Within optB88-vdW//r²SCAN+rVV10, trichloro(cyclopentadienyl)hafnium adsorbed on a-SiO₂ (4.1 OH/nm²) (slab cell with a surface area of 1.45 nm²) (remark: not checked against measurements; one patch of a glass that a learned potential made; the slab has a lower form) is found to have an adsorption energy of the intact molecule, negative when bound of -1.12 eV.